{"formula": "amorphous SiO2 with 4.1 OH per nm²", "case": "band of the C-H stretch of CH2 bonded to C and N (the 2nd highest in wavenumber of 3 such; one mode per cell) at the reacting site after the step O-H* + SiMe3(NC4H8) → O-SiMe2(NC4H8)* + CH4, 1.5 nm² cell", "xc": "r²SCAN+rVV10", "remark": "one small patch, and a learned potential made the glass; the product may have lower forms", "avg. bond length (stretching bonds) [Å]": 1.096, "interatomic force constant along the bond axis, from the Cartesian Hessian [eV/Å²]": 29.0}
{"formula": "rhombohedral lanthanum aluminate", "case": "calcium at the lanthanum position (Ca(La)), most stable geometry for each charge state", "xc": "HSE06 hybrid DFT", "remark": "rough, as the host's stress is far from linear; the supercell may bias an open shell's anisotropy; not checked against measurements", "formation energy relative to the unstrained crystal at -1.5% hydrostatic volume strain, defect charge 0 [meV]": -35, "formation energy relative to the unstrained crystal at +1.5% hydrostatic volume strain, defect charge 0 [meV]": 30, "formation enthalpy change of the defect in charge state 0 with +2% equibiaxial strain in the (001) plane [meV]": -6, "ΔE_form (-1% strain, uniaxial stress ∥ [100], q = 0, most stable orientation) [meV]": -8, "ΔE_form (+1% strain, uniaxial stress ∥ [100], q = 0, most stable orientation) [meV]": -13}
{"formula": "dimolybdenum carbide (Mo2C)", "sg": "Pbcn", "case": "one O atom captured by the Mo monovacancy", "xc": "RPBE on rescaled r²SCAN geometries", "remark": "not checked against measurements; the lowest interstitial has a host atom off its site, which may take a high barrier to reach; in the undisturbed crystal it would dissolve less, bind to vacancies more strongly and perhaps move faster; a lower form may have been missed", "log₁₀ c_v for 50% O trapping at 100 °C (c_v in vacancies per host atom)": -15.8, "log₁₀ c_v for 50% O trapping at 400 °C (c_v in vacancies per host atom)": -8.9, "log₁₀ c_v for 50% O trapping at 800 °C (c_v in vacancies per host atom)": -5.7}
{"formula": "W2C", "sg": "P-31m", "case": "V migration by the vacancy mechanism, on W's site, paired with a vacancy of W", "xc": "optB86b-vdW on r²SCAN geometries", "remark": "the same calculation in r2SCAN missed its lab check", "diffusion activation energy at constant vacancy concentration [eV]": 2.54}
{"formula": "bare Ta(110)", "case": "ordered monolayer of the carboxylic acid C13H23F3O2 (R-COOH → RCOO* + ½ H2, R = 12,12,12-trifluorododecyl)", "xc": "optB88-vdW on rev-vdW-DF2 geometries", "remark": "this kind of calculation missed its lab check; at one density or more, a carboxylate has bent over, and binds through its carbon too", "coverage Γ of lowest E per molecule (tested at 3.26, 3.72 and 4.35) [molecules/nm²]": 3.26}
{"formula": "clean (010) surface of β-Ga2O3", "case": "S atom (bonded to H and C, and to Ga of the surface; donating an H bond to O) of intact adsorbed EtSH, surface coverage 0.73 nm⁻²", "xc": "HSE06 ΔSCF on r²SCAN+rVV10 geometries", "remark": "not checked against measurements; the surface is metastable, as it has a lower form; at best metastable, as a reacted form is lower", "S 2p3/2 binding energy shift vs. S bound to H and C in gaseous EtSH [eV]": 0.55}
{"formula": "amorphous phase of In-Ga-Zn-O with 3:2:1 cation stoichiometry", "case": "O atom (bonded to 3 In and 1 Zn; to 3 In without the defect; 2.51 Å from the defect) at an O vacancy holding one H (charge -1; as H on metal; the missing O was bonded to 1 In, 1 Ga and 1 Zn; nearest metals Zn at 1.9 Å, Ga at 1.9 Å, In at 2.2 Å, Ga at 3.2 Å and In at 3.7 Å)", "xc": "LAK on r²SCAN geometries", "remark": "such values missed their lab check; a learned potential made the glass; metals trap two of the electrons, and in HSE06 such forms are almost never as stable as charge +1", "¹⁷O quadrupole coupling constant (C_Q) [MHz]": 2.81}
{"formula": "HBr on hydroxylated α-Al2O3 (0001) with 5.1 on-top OH and 5.1 bridging OH groups per nm²", "case": "coverage 0.73 per nm², reacted: split into Br (on Al) and H (on O), 1 Br-H bond opened", "xc": "r²SCAN+rVV10", "remark": "not checked against measurements; other products may be lower", "ΔE_ads, reactive, from the gas phase (exothermic < 0) [eV]": -1.22}
{"formula": "H-decorated V_N near the interface between Si3N4 and the polar Al0.25Ga0.75N surfaces", "case": "amorphous Si3N4 on Al0.25Ga0.75N(0001) (metal polarity), interface 1, 1.2 Å into the Si3N4", "xc": "HISS", "remark": "one site in one model; a metastable level in HSE06; the passivant doesn't stay bonded at the defect; its depth differs with its charge; the same calculation in HSE06 missed its lab check", "energy of the +4/+3 transition level relative to the valence-band edge of Al0.25Ga0.75N [eV]": 1.22, "energy of the +2/+1 transition level relative to the valence-band edge of Al0.25Ga0.75N [eV]": 2.78}
{"formula": "Ta2AlC", "sg": "P63/mmc", "case": "Ge on Al's site", "xc": "RPBE on r²SCAN geometries", "remark": "not checked against measurements", "solution energy of Ge relative to bulk Ge and bulk Al [eV]": 0.39}
{"formula": "V_O + 2H defect close to the orthorhombic Hf0.5Zr0.5O2(100)/amorphous SiO2 interface", "case": "5.7 Å into the a-SiO2 from interface 1", "xc": "r2SCAN meta-GGA", "remark": "one site in one model; shallow levels aren't counted; includes a wider rearrangement of the stack", "favoured charge state with the Fermi level at the valence band edge of orthorhombic Hf0.5Zr0.5O2 [e]": 2, "favored charge state at E_F = E_C of orthorhombic Hf0.5Zr0.5O2 [e]": 0.00}
{"formula": "monoclinic hafnium oxide", "sg": "P2_1/c", "case": "hydrogen–niobium defect pair (H(i)–Nb(Hf)), q = -1, S = 1/2, approximately C1 symmetry", "xc": "HSE06 hybrid DFT", "spin population summed over all H atoms [electrons]": -0.01, "spin population summed over all Hf atoms [electrons]": 0.03, "spin population summed over all Nb atoms [electrons]": 0.79, "spin population summed over all O atoms [electrons]": 0.18}